[ωB97X-D3(BJ)] gaseous SiH(NEt2)⁻, doublet, anion of: (diethylamido)hydridosilicon (remark: more diffuse functions might bind the anion more): r(Si-H) (center to ligand) = 1.547 Å, d(Si–N) = 1.802 Å, θ_H-Si-N = 94 deg
[ωB97M(2)//PBE0-D3(BJ)] gas-phase reaction BiI3 + NH3 → BiI2(NH2) + HI (remark: not checked against measurements): ΔH_298K for the reaction = 118.5 kJ/mol
[PBEsol (partly with r²SCAN force constants) + T-matrix and Boltzmann transport] zinc blende InP, fluorine replacing phosphorus, uncharged, F shifted off its lattice site, akin to an interstitial next to a vacancy, 1E20 defects per cm³ (remark: the same calculation in r2SCAN missed its lab check; rough, as an atom is too loosely held to be harmonic): average rate of phonon scattering by defects at 0.5 THz = 0.64 ns⁻¹, average rate of phonon scattering by defects at 1 THz = 50 ns⁻¹, average rate of phonon scattering by defects at 1.5 THz = 67 ns⁻¹, average rate of phonon scattering by defects at 2 THz = 70 ns⁻¹, average rate of phonon scattering by defects at 3 THz = 180 ns⁻¹
[DFT-r2SCAN] Zn (space group P63/mmc), (0001) surface, 19.7 Å slab, relaxed in the 1×1 cell, cut between atomic planes 2.46 Å apart, for the Zn atom 2.45 Å below the outermost atom: atomic displacement along the outward surface normal from the bulk-truncated position = -0.13 Å, magnitude of the lateral shift from the unrelaxed bulk position = 0.00 Å, net Bader charge = -0.02 e, closest Zn–Zn separation = 2.608 Å